crystal; space group; functional; ρλ figure of merit along the worst transport axis [×10⁻¹⁶ Ω m²]
Ca13Pd2; P-1, triclinic; r²SCAN; 26.4